Calculated properties

PBEsol run on interstitial O at the Σ7 (321)[-111] symmetric tilt grain boundary in CsCl-type RuAl, segregant areal density 1.0 nm^-2 (remark: not checked against measurements) finished: energy of segregation from the same kind of site in bulk RuAl to the most stable site (negative if bound) = -1.02 eV